DFT results

formula, space group, system, theory, electronic density of states near the Fermi level (within about 0.2 eV) [states/eV per atom]
Ga2InSb2, P-3m1, -, OFR2, 0.384
Ga2Al2As3Bi, #160, -, r2SCAN, 0.026
Ni2Ti, #227, -, PBEsol, 1.325
Sn2ZrSe6, #148, lattice parameters set to TiSn2Se6 values, mBEEF, 0.169
CoNb4, #87, lattice parameters set to Nb4Rh values, LDA, 1.010
Mo4TaCN4, #156, -, AM05, 0.391
AuAgS2, #12, -, r2SCAN-L, 0.107
Cu7Te, #225, lattice parameters set to Pd7Te values, vdW-DF3-opt1, 0.384